At the rev-vdW-DF2 level, AlHI2 adsorbed on Al-terminated D023-ZrAl3(110) shows a change in zero-point energy upon adsorption of 0.02 eV, a net charge of the adsorbed species by Bader analysis of -1.20 e, an adsorbate-induced work function change, one adsorbate per 1.47 nm² of 0.21 eV and a highest-frequency harmonic mode of the adsorbate of 1279 1/cm.
According to rev-vdW-DF2, Al(CH3CH(CH2)CH3)F2/Ni2Al3(10-11) (Al-terminated) has a change in zero-point energy upon adsorption of 0 eV, an adsorbate-induced work function change, one adsorbate per 1.21 nm² of 0.08 eV and a highest-frequency harmonic mode of the adsorbate of 2999 1/cm.
At the rev-vdW-DF2 level, AlH2(Me-amd) adsorbed on Al/Ru-terminated RuAl(110) (Me-amd: N,N'-dimethylacetamidinate) shows a change in zero-point energy upon adsorption of 0.01 eV, a net charge of the adsorbed species by Bader analysis of 0.61 e, an adsorbate-induced work function change, one adsorbate per 1.01 nm² of -1.40 eV and a highest-frequency harmonic mode of the adsorbate of 3055 1/cm.